Simulation summary

Formula; Symmetry; Method; Result
Zr5Zn2; C2/c; r2SCAN; nearest neighbours (Zr–Zn) 2.84 Å
YLa₂SrS₄; P2/m; r2SCAN; "interband ε2 (3 eV) 0.96; interband ε2 (5 eV) 4.2"
LaCu5Si3; Cmcm; r2SCAN; "interband ε2 (0.5 eV) 58; interband ε2 (0.75 eV) 46; interband ε2 (1 eV) 43; interband ε2 (1.25 eV) 35; interband ε2 (1.5 eV) 24; interband ε2 (2 eV) 19"
CaAu8Ga4; I4/mmm; r2SCAN; "interband ε2 (0.5 eV) 118; interband ε2 (0.75 eV) 61; interband ε2 (1 eV) 38; interband ε2 (1.25 eV) 30; interband ε2 (1.5 eV) 26; interband ε2 (2 eV) 15"